DFT results

[rev-vdW-DF2] CF₄ adsorbed on the Rh(111) surface: longest F-C bond length within the adsorbate = 1.34 Å